Simulation summary

With MS2, we obtain for ScZrRuPt (F-43m) (+2% biaxial strain in the (001) plane) a cell volume per atom of 17.4 A^3/atom. With HSE06, we obtain for Na3Sr3AsSb2 (P-62m) a cell volume per atom of 30.5 A^3/atom. With GGA-PBEsol, we obtain for Rh$_{10}$SnPb (C2/m) (-1% axial strain in the [100] direction) a cell volume per atom of 14.6 A^3/atom. With r²SCAN, we obtain for MoZn$_3$ (Pm$\bar{3}$m) a cell volume per atom of 14.0 A^3/atom. Calculations on CaGaAlTe4 (P4/nbm) with MS1 yield a cell volume per atom of 32.0 A^3/atom. Calculations on Ta$_2$InC (R3m) with r2SCAN+rVV10 yield a cell volume per atom of 15.3 A^3/atom. With HSE06, we obtain for TiVSi (P4/nmm) (-2% uniaxial strain along [100]) a cell volume per atom of 14.2 A^3/atom. Calculations on HfCu$_3$S$_4$ (I$\bar{4}$2m) with GGA-PBEsol yield a cell volume per atom of 18.7 A^3/atom. Calculations on Re$_2$S$_2$SeTe (P3m1) with rev-vdW-DF2 yield a cell volume per atom of 19.7 A^3/atom. With LAK, we obtain for ordered ZnS$_{0.4}$Te$_{0.6}$ (I$\bar{4}$m2) a cell volume per atom of 25.9 A^3/atom. Calculations on CdZn$_4$S$_2$Te$_3$ (R3m) (under biaxial strain of +1.6% in the (10$\bar{1}$0) plane) with MACE-MPA-0+D3(BJ) (machine-learned potential) yield a cell volume per atom of 26.3 A^3/atom. Calculations on ZrTi$_3$C$_2$S$_2$ (P3m1) with SevenNet-0 (machine-learned potential) yield a cell volume per atom of 13.3 A^3/atom. With GGA-PBEsol, we obtain for ordered K$_{0.5}$Li$_{0.5}$I (Cmcm) a cell volume per atom of 36.3 A^3/atom. With r²SCAN, we obtain for YSc$_2$InN (P4/mmm) (+0.75% axial strain in the [110] direction) a cell volume per atom of 19.4 A^3/atom. Calculations on ordered Zn$_{0.5}$Cd$_{0.5}$P$_2$ (Pc) with PET-OMat-S (machine-learned potential) yield a cell volume per atom of 22.0 A^3/atom. Calculations on YNiAs (P-6m2) with LDA yield a cell volume per atom of 17.3 A^3/atom.